Calculated properties

According to DD-PBE0 on HSE06 geometries, the (Ta_Hf + In_Hf) complex in m-hafnia (charge -1, spin 1/2, about C1 symmetry, nucleus: O with 1 Ta at 2.02 Å and 2 Hf at 2.07 to 2.12 Å, 2.02 Å from the atom with the most spin) has an isotropic ¹⁷O hyperfine constant A_iso of 3.96 MHz, an anisotropic ¹⁷O hyperfine coupling constant b (A∥ = a + 2b) of -2.92 MHz, a ¹⁷O NQCC of -1.55 MHz and a site spin magnetisation (Voronoi-cell integration) of 0.029 electrons.